MnAg2 (space group P4/nmm, No. 129) was studied in HSE06 (remark: not the ground state; doubtful; without LO-TO splitting), where its highest-frequency Γ mode without LO–TO splitting equals 189 cm^-1.
NaMgAsO4 (space group I-4, No. 82) (at a pressure of 5 GPa) was studied in PBEsol, where its static dielectric constant ε0 equals 5.0.
MnFe2Sn (space group Fm-3m, No. 225) was studied in r2SCAN (remark: not the ground state), where its density of states within about 0.2 eV of the Fermi energy equals 1.159 states/eV per atom, its mean carrier speed at the Fermi energy equals 2.418 10⁵ m/s, its spin polarisation near the Fermi level equals -64.29 % and its largest local spin magnetic moment μ_spin equals 3.153 Bohr magnetons.
Within rVV10, AgHSe (space group Aem2, No. 39) (biaxially strained by +1% in the (100) plane) is found to have a frequency of the lowest Γ-point optical mode (negative values denote imaginary frequencies) of 47.60 cm^-1.